Calculated properties

Formula, Space group, Case, Method, Remark, Result
amorphous ternary oxide containing indium and zinc in a mole ratio of 1 to 2, -, "O atom (neighbours Zn at 1.95 Å (which has 4 O), In at 2.04 Å (5 O), In at 2.05 Å (4 O); 5.42 Å from the defect) at an O vacancy holding one H (charge 0; as H on metal; the missing O was bonded to 1 In and 2 Zn; nearest metals Zn at 1.8 Å, Zn at 2.0 Å, In at 2.1 Å, In at 3.2 Å and Zn at 3.3 Å)", LAK on r2SCAN geometries, not checked against measurements; a learned potential made the glass; it may ionize in a larger cell; this form is never the stable one in HSE06, ¹⁷O isotropic hfcc -70.3 MHz; ¹⁷O hyperfine tensor eigenvalue closest to zero -60.1 MHz; ¹⁷O hyperfine tensor eigenvalue of second-largest magnitude -60.3 MHz; largest-magnitude principal component of the oxygen-17 hyperfine interaction -90.6 MHz
Ta2N, P-3m1, "randomly placed Al atoms on Ta sites, 12.1 per 100 lattice sites, or 18% of the Ta sites", LDA on PBEsol geometries, -, Fermi-level DOS per atom 0.34 states/(eV atom)
bare Ru(0001), -, "reaction CoCp(CO)2 → Co(C5H5)(CO)* + CO* (CoCp(CO)2 = dicarbonyl(cyclopentadienyl)cobalt) at a full inhibitor layer of acetylacetone (enol) (bound by Hacac → C5H7O2* + ½ H2; 2.5 per nm²), less one molecule per cell,, 1.57 nm² cell, gas at 10 Pa", transition-state theory on rev-vdW-DF2//r2SCAN+rVV10, "not checked against measurements; from a constrained structure, not a true saddle; its electronic state is in doubt; with estimated vibrations", "log10(net TOF / s⁻¹) at 150 °C, without competing reactions 4.3; log10(net TOF / s⁻¹) at 250 °C, without competing reactions 4.2; log10(net TOF / s⁻¹) at 350 °C, without competing reactions 4.1"
a-InGaZnO4 (cooling rate 270 K/ps), -, "Zn atom (bonded to 4 O; 3.80 Å from the defect) at interstitial H (charge -1; as H on metal; nearest metals In at 1.8 Å, Zn at 2.1 Å, In at 2.8 Å, Ga at 3.1 Å and Zn at 3.3 Å)", LAK on r2SCAN geometries, such values missed their lab check; a learned potential made the glass; usually not the lowest form at this charge; includes a lasting rearrangement of the glass, QCC C_Q for Zn-67 -27.3 MHz
gas-phase dissociation Hf(NMe2)(OH)2 → Hf(NMe2)(OH) + OH, -, -, r2SCAN-D4//ωB97X-D3(BJ), not checked against measurements, bond dissociation energy at 0 K 5.85 eV
gas-phase reaction Si(OMe)3(Me-amd) → Si(OMe)2(Me-amd) + OMe, -, "Me-amd: N,N'-dimethylacetamidinato", PBE0-D3(BJ), not checked against measurements, reaction enthalpy for bond cleavage at 298 K 427.2 kJ mol⁻¹; entropy of reaction at 298 K and 1 bar 181 J/(mol K)
amorphous SiC:H dielectric whose H atomic fraction is 42% (represented by Si40C44H60), -, "reaction Si-H + NH3 → Si-NH2 + H2 of one molecule with one Si-H bond, at one 1.49 Å bond picked as typical, with the attacked Si bonded to 1 H, 2 C and 1 Si, and the leaving H to 1 Si", rev-vdW-DF2 on r2SCAN+rVV10 geometries, "barely checked against measurements; the glass is a bond-switching model; probably about 0.2 eV too low, to judge by coupled cluster on molecules", transition state energy E_TS (referenced to the free gas and pristine glass) 1.87 eV; barrier height from the molecule's lowest-energy configuration adjacent to the bond 1.91 eV
clean amorphous Al2O3, -, "surface Al atom (bonded to 3 O, and to O of the adsorbate; 0.6 Å below the adsorbate-free surface's top heavy atom) beside reacted H2O (split into OH (on Al) and H (on O)), surface coverage 0.90 nm⁻²", r2SCAN on r2SCAN+rVV10 geometries, "one small patch, and a learned potential made the glass; other products may be lower", Bader charge on Al in the ground state 2.48 e; Bader charge of Al with the core hole (hole charge included) 2.97 e
Si•(O₂Si) dangling bond near the Si(110)/SiO2 boundary, -, "1.4 Å into the amorphous SiO2 from interface 1, total charge 0, reaction: Si• + H2O → Si-OH + H", RPBE, "one path at one site in one model; the released atom ends up bonded, not free; an end point may not be fully relaxed; more than one step, with one saddle converged; not checked against measurements", transition-state energy relative to the isolated neutral dangling bond and gas-phase H2O 0.85 eV
diamond cubic Si, -, "point defect W_i, chemical potentials referenced to the elemental phases", HSE06, a lower state may be missing; a hybrid suits this metal reservoir poorly; not checked against measurements, formation energy with the Fermi level at midgap 3.49 eV; most stable charge state with the Fermi level at midgap 0.00 e; defect formation energy at the valence band maximum (q = +1) 3.11 eV; defect formation energy at the valence band maximum (q = 0) 3.49 eV
layer of (100)-oriented o-Hf0.5Zr0.5O2 with an amorphous SiO2 underlayer, -, Si atom (bonded to 3 O at 1.55 to 1.56 Å; 2.1 Å from the defect's centre; 3.9 Å into the amorphous SiO2 from the interface) at an O vacancy (charge +2; 2.1 Å into the amorphous SiO2 from the interface) in a stack, HSE06 ΔSCF, atoms' shifts narrowly missed their lab check; one small model of the interface; the alloy is an ordered stand-in; includes a wider rearrangement of the stack; the frozen core made Si's shifts 12% too large in test molecules, Si 2p chemical shift from the average binding energy in the bulk-like region of the amorphous SiO2 in the absence of the defect 2.62 eV
rhombohedral Sb2Te3, -, "point defect O_Te, Wyckoff 6c, CN = 3 (Sb), d_avg = 3.00 Å, μ_i = μ_i(elemental phase)", rev-vdW-DF2 with HSE06 band edges, an unsure finite-size correction; a lower state may be missing; not checked against measurements, formation energy with the Fermi level at midgap -0.88 eV; most stable charge state with the Fermi level at midgap 0.00 e
interstitial H2O (molecular or as 2 OH) in a-In-Ga-Zn-O with In:Ga:Zn = 2:1:1, -, "at a site beside a void where it rests at charge 0 as two hydroxyls, with O bonded to Ga at 1.99 Å, In at 2.17 Å, In at 2.49 Å, and O bonded to In at 2.04 Å, In at 2.15 Å, Fermi level at the conduction band minimum, against water vapour", DD-PBE0, "a learned potential made the glass; not checked against measurements, and a related check on crystals missed; without dispersion; one site in one model", formation energy in charge state 0 -1.47 eV
He + Cd system (two neutral atoms in free space), -, most stable electronic state found within the spin-unrestricted approach, scalar-relativistic r2SCAN, -, ⟨S^2⟩ at 0.7 Å separation 0.00; ⟨S^2⟩ at 0.8 Å separation 0.00; ⟨S^2⟩ at 0.9 Å separation 0.00; ⟨S^2⟩ at 1 Å separation 0.00; ⟨S^2⟩ at 1.1 Å separation 0.00; ⟨S^2⟩ at 1.2 Å separation 0.00
clean (0001) surface of cobalt, -, "surface Co atom (bonded to 9 Co, and to W of the adsorbate; 0.1 Å above the adsorbate-free surface's top heavy atom) beside reacted W(CO)6 (split into C5O5W (on Co) and CO (on Co)), surface coverage 1.19 nm⁻²", PBEsol ΔSCF on r2SCAN+rVV10 geometries, "its lab check passed, but had no case like this; other products may be lower; about the mean of a spin-split line", Co 2p3/2 core-level shift with respect to the substrate line -0.18 eV
a-InGaZnO (In:Ga:Zn = 4:2:3) with one O atom replaced by N, -, "oxygen site, original nearest neighbors: Ga 1.85 Å, In 2.09 Å, In 2.14 Å", HSE06, "a learned potential made the glass; not checked against measurements, and a related check on crystals missed; one site in one model; includes a lasting rearrangement of the glass", (+1/-1) CTL above the VBM 1.44 eV
gas-phase reaction Sr(OAc)2 → Sr(OAc) + OAc, -, -, ωB97M-V//PBE0-D3(BJ), not checked against measurements, reaction enthalpy for bond cleavage at 298 K 542.8 kJ mol⁻¹; Gibbs energy change on reaction at 298 K and 1 bar 491 kJ mol⁻¹; Gibbs energy change on reaction at 500 K and 1 bar 452 kJ mol⁻¹; Gibbs energy change on reaction at 700 K and 1 bar 414 kJ mol⁻¹
adsorbate-free Al(111), -, "reaction Ru(dmbd)(CO)3 → Ru(dmbd)(CO)2* + CO* (dissociative adsorption; dmbd = 2,3-dimethylbutadiene), slab model with a 1.10 nm² lateral cell", r2SCAN+rVV10, not checked against measurements, "adsorption energy before reaction (negative if bound) -0.41 eV; ΔE_rxn from the separated reactants to the product -0.42 eV; reaction energy ΔE, separated reactants → product, at the most favorable site found -0.50 eV"
"slab model of the orthorhombic Pca21 HfO2 (101) surface (free-standing, 12 cation layers)", -, "polar along c, 1×2 lateral cell, O²⁻ excess on the positive face and equal deficit on the negative face, each 1 per 73 Å²", PBEsol on r2SCAN+rVV10 geometries, not checked against measurements, "γ_surf (mean of both faces) 1.78 J/m²; energy with respect to the bulk monoclinic (P21/c) phase 397.6 meV per cation; energy of the parent bulk crystal relative to the bulk monoclinic (P21/c) phase 60.0 meV per cation; formation energy per surface charge pair, referenced to the bare film (negative values are favorable) -2.966 eV; vacuum level of the positively polarized surface relative to the negatively polarized surface 0.74 eV"
the gas-phase ion-pair formation e⁻ + SiH3Br → SiH3⁺ + Br⁻ + e⁻, -, -, ωB97M-V//ωB97X-D3(BJ), not checked against measurements, thermodynamic threshold energy at 0 K 8.65 eV
filled Re3B-type V3PN, -, "r2SCAN-relaxed structure, a < c < b", r²SCAN, -, average Fermi velocity 3.14 ×10⁵ m/s
monoclinic HfO2(010) between Pt(111) electrodes, -, O atom (bonded to 2 Hf at 2.00 to 2.06 Å and 1 Pt at 2.07 Å; 2.0 Å into the monoclinic HfO2(010) from the electrode's outer plane) in a stack, r2SCAN ΔSCF, atoms' shifts narrowly missed their lab check; one small model of the interface; the shift's zero is unsure by a few tenths of an eV, O 1s CLS vs. mean BE in m-HfO2(010) at 3–5.5 Å from the metal -0.41 eV
reaction Ir(MeCp)(cod)* + O* → Ir(cyclo[CCH2CH2CHCHCH2CH2CH])(MeCp)* + OH* on Ir(111), -, "cod: 1,5-cyclooctadiene", RPBE//rev-vdW-DF2, this method puts whole depositions too far uphill, ΔE_r (each adsorbed species calculated separately) -0.98 eV
K + Re system (two neutral atoms in free space), -, "zero of energy at infinitely separated atoms, lowest electronic state obtained", scalar-relativistic MP2, "not checked against measurements; lacks spin-orbit coupling, which matters here", pair potential V(r) at r = 1.6 Å 11.72 eV; pair potential V(r) at r = 1.8 Å 5.791 eV; pair potential V(r) at r = 2 Å 3.437 eV; pair potential V(r) at r = 2.2 Å 2.057 eV
pristine rutile SnO2(110), -, "etch step CH3Cl(g) → CH3 (on 1 O) + Cl (on 1 Sn) (CH3Cl breaking its C-Cl bond), simulation box with 1.29 nm² in-plane area", r2SCAN+rVV10, sensitive to the slab's thickness; charges from the smooth valence density, "Bader charge Q_B (reacting Sn, TS) 2.48 e; Bader charge Q_B (reacting O, TS) -1.14 e; Bader charge Q_B (reacting C, TS) -0.01 e; Bader charge Q_B (reacting Cl, TS) -0.44 e"
the gas-phase dissociative ionization e⁻ + CH2(SiH3)2 → SiH3CHSiH3⁺ (rearranged) + H + 2 e⁻, -, "parent molecule: 1,3-disilapropane", ωB97M-V//ωB97X-D3(BJ), not checked against measurements, thermodynamic threshold energy at 0 K 10.44 eV
amorphous InGaZnO_x (In/Ga/Zn molar ratio 1/1/4), -, "O atom (bonded to 4 Zn at 1.94 to 1.97 Å), pristine, quenched model 3", r²SCAN, such values missed their lab check; a learned potential made the glass, ¹⁷O quadrupolar coupling constant C_Q -2.32 MHz; quadrupole asymmetry parameter η 0.35
gas-phase reaction between AlH(CH3)2 and atomic Cl yielding Al(CH3)2 and HCl by abstraction, -, -, PW6B95-D3(BJ) on a saddle from the learned potential OrbMol-v2, not checked against measurements; DFT didn't confirm this saddle, saddle-point electronic energy relative to the reactant asymptote on the doublet potential energy surface -97.3 kJ mol⁻¹
(100)-(2×1) Si0.5Ge0.5 with one H on each dimer atom, -, "etch step (*Si)2(*SiH)GeF + HF(g) → (*Si)(*SiH)GeF2 + *SiH (HF breaking the Ge-Si back bond), four-coordinate germanium site, initial bond distances 1.76 Å to fluorine and 2.40, 2.41 and 2.45 Å to silicon, 1.22 nm² cell", transition-state theory on rev-vdW-DF2//r2SCAN+rVV10, r2SCAN+rVV10 missed its lab check on barriers; one random arrangement of the alloy, "base-10 logarithm of the forward rate per unoccupied site in s⁻¹, from the gas at 1 Torr, 25 °C -16.5; base-10 logarithm of the forward rate per unoccupied site in s⁻¹, from the gas at 1 Torr, 250 °C -8.1; base-10 logarithm of the forward rate per unoccupied site in s⁻¹, from the gas at 1 Torr, 600 °C -3.6; base-10 logarithm of the forward rate constant in s⁻¹ at 25 °C, with the adsorbed state as the initial state -14.7; base-10 logarithm of the forward rate constant in s⁻¹ at 250 °C, with the adsorbed state as the initial state -3.0; base-10 logarithm of the forward rate constant in s⁻¹ at 600 °C, with the adsorbed state as the initial state 3.3"
individual Co adatom on Cu(111) in the presence of 0.25 ML of coadsorbed S, -, -, RPBE, the same calculation in r2SCAN+rVV10 missed its lab check on metal adatoms; the added element's arrangement is assumed, energy of adsorption from the free atom (negative for stable adsorption) -3.491 eV
single-layer Ga2S3 with an α-In2Se3-type structure, -, "at +2% biaxial strain, in a form that is polar, but stacked as AbBaC, on the polar form's lattice", PBEsol, not checked against measurements, energy relative to the polar phase 4.68 meV per 5-atom cell
zirconium-doped Pca2_1 HfO2 (50% of cation sites) with the dopants filling neighbouring cation planes perpendicular to the polar c axis successively, -, "tetragonal-phase-mediated homogeneous ferroelectric switching, Hf16Zr16O64 supercell, zero external stress", HSE06 on r2SCAN+rVV10 geometries, -, theoretical electronic band gap (at the transition state) 5.99 eV